## monoclinic Ag4 Ga1 Mg4 Zn7 (C2), distant dopant pair
DFT (r2SCAN) results
remark: doubtful: the cell, or its vacuum, may be too small for this result
pair interaction energy E_int (negative values indicate attraction): 0.028 eV

## Bi3Sb3O3AsS5 (Cmm2), middle pair
rVV10 results
remark: doubtful
pair interaction energy E_int (negative values indicate attraction): 0.827 eV

## triclinic Cu13 O26 Sc11 Ti2 (P1), distant dopant pair
r2SCAN0 results
remark: doubtful: it includes the strain energy of another functional's geometry
pair interaction energy E_int (negative values indicate attraction): -0.070 eV

## monoclinic C7 Hf8 N1 Zr2 (Cc), distant dopant pair
DFT (PBEsol) results
remark: doubtful
pair interaction energy E_int (negative values indicate attraction): -0.003 eV

## monoclinic Bi8 Hf1 In7 (C2), distant dopant pair
DFT (PBEsol) results
remark: doubtful
pair interaction energy E_int (negative values indicate attraction): -0.082 eV

## triclinic Al8 Si18 Sn1 Sr9 (P1), intermediate pair
hybrid DFT (HSE06) results
remark: doubtful: it includes the strain energy of another functional's geometry
pair interaction energy E_int (negative values indicate attraction): 0.154 eV

## monoclinic Al1 Ge8 Sn5 Te14 (Cm), intermediate pair
MACE-MPA-0 (machine-learned potential) results
remark: doubtful: the cells may differ in a second way, such as a distortion that only some of them made, so their differences needn't come from the stated change
pair interaction energy E_int (negative values indicate attraction): 0.063 eV

## La3Zn8GaIn3 (P1), close pair
SOGGA results
remark: doubtful: it includes the strain energy of another functional's geometry
pair interaction energy E_int (negative values indicate attraction): 0.066 eV

## In6Ga12As3Bi2Sb13 (P3), far pair
PBEsol+D3(BJ) results
remark: doubtful: it includes the strain energy of another functional's geometry
pair interaction energy E_int (negative values indicate attraction): -0.037 eV

## Sr4Pd6Cu2SnSb7 (Cm), middle pair
DFT (PBEsol) results
remark: doubtful: the cells may differ in a second way, such as a distortion that only some of them made, so their differences needn't come from the stated change
pair interaction energy E_int (negative values indicate attraction): -0.370 eV

## rhombohedral Cd5 Hg1 Sb1 Se5 (R3), distant dopant pair
PET-OMat-S (machine-learned potential) results
pair interaction energy E_int (negative values indicate attraction): 0.115 eV

## triclinic Au5 Ba2 Br10 Rb13 (P1), near pair
rev-vdW-DF2 results
remark: doubtful: it includes the strain energy of another functional's geometry
pair interaction energy E_int (negative values indicate attraction): 0.501 eV

## monoclinic Ag2 Cd4 Cl1 S7 Tl2 (Cm), distant dopant pair
MACE-MPA-0 (machine-learned potential) results
pair interaction energy E_int (negative values indicate attraction): 0.006 eV

## triclinic Hg5 Na1 S6 (P1), distant dopant pair
DFT-LDA results
remark: doubtful: it includes the strain energy of another functional's geometry
pair interaction energy E_int (negative values indicate attraction): -0.127 eV

## Ca6Mg3Cu10Au2Ga9 (C2), middle pair
hybrid DFT (HSE06) results
remark: doubtful: it includes the strain energy of another functional's geometry
pair interaction energy E_int (negative values indicate attraction): -0.003 eV

## monoclinic In25 Pd18 Tl2 (Cm), intermediate pair
hybrid DFT (HSE06) results
remark: doubtful: it includes the strain energy of another functional's geometry
pair interaction energy E_int (negative values indicate attraction): 0.110 eV

## monoclinic Al4 Pt11 Sn1 (Pm), distant dopant pair
DFT-LDA results
remark: doubtful: it includes the strain energy of another functional's geometry
pair interaction energy E_int (negative values indicate attraction): 0.552 eV

## monoclinic Li8 Na7 Pb1 S8 (C2/m), near pair
DFT (r2SCAN) results
pair interaction energy E_int (negative values indicate attraction): -1.041 eV

## rhombohedral Bi8 Cl1 Se5 (R-3m), distant dopant pair
GFN1-xTB (tight binding) results
pair interaction energy E_int (negative values indicate attraction): 0.368 eV

## orthorhombic Al1 Pd11 Sn4 (Ama2), distant dopant pair
SG4 results
remark: doubtful: it includes the strain energy of another functional's geometry
pair interaction energy E_int (negative values indicate attraction): 0.580 eV

## trigonal Al9 As2 Ge1 In2 Sb10 (P3m1), intermediate pair
DFT (r2SCAN) results
remark: doubtful: the cell, or its vacuum, may be too small for this result
pair interaction energy E_int (negative values indicate attraction): 0.026 eV

## triclinic Li6 Nb2 O6 P1 (P1), distant dopant pair
BEEF-vdW results
remark: doubtful: it includes the strain energy of another functional's geometry
pair interaction energy E_int (negative values indicate attraction): 0.004 eV

## Ba3AlSb2SO8 (P-1), close pair
DFT (PBEsol) results
remark: doubtful: the cells may differ in a second way, such as a distortion that only some of them made, so their differences needn't come from the stated change
pair interaction energy E_int (negative values indicate attraction): -0.755 eV

## monoclinic Be6 Br1 Cd2 Te11 Zn4 (Cm), intermediate pair
DFT (PBEsol) results
pair interaction energy E_int (negative values indicate attraction): -0.857 eV

## monoclinic Cu7 Ga1 Pt8 (C2/m), intermediate pair
DFT (r2SCAN) results
remark: doubtful: the cell, or its vacuum, may be too small for this result
pair interaction energy E_int (negative values indicate attraction): 0.026 eV

## rhombohedral Al7 As8 Cd2 Ge1 S2 (R3m), intermediate pair
DFT (r2SCAN) results
remark: doubtful: a label or description may not fit the structure that was computed
pair interaction energy E_int (negative values indicate attraction): 0.015 eV

## triclinic Ge6 Sb1 Si9 (P1), near pair
DFT (r2SCAN) results
remark: doubtful: the reference from which the result counts may be unsound
pair interaction energy E_int (negative values indicate attraction): 0.342 eV

## monoclinic Cl8 F1 Re3 (C2/m), intermediate pair
DFT (r2SCAN) results
remark: doubtful: it includes the strain energy of another functional's geometry
pair interaction energy E_int (negative values indicate attraction): 0.194 eV

## triclinic B2 Ga1 Lu1 N1 O5 (P1), intermediate pair
HISS results
remark: doubtful: it includes the strain energy of another functional's geometry
pair interaction energy E_int (negative values indicate attraction): 0.030 eV

## orthorhombic Be1 C16 Mg7 (Immm), intermediate pair
SCAN results
remark: doubtful: it includes the strain energy of another functional's geometry
pair interaction energy E_int (negative values indicate attraction): -0.280 eV

## orthorhombic Cu2 Ga2 In1 Mg7 (I222), near pair
DFT (PBEsol) results
remark: doubtful
pair interaction energy E_int (negative values indicate attraction): 0.158 eV

## tetragonal Ag1 Fe5 Ge2 (P-4m2), intermediate pair
DFT (PBEsol) results
remark: doubtful
pair interaction energy E_int (negative values indicate attraction): -0.431 eV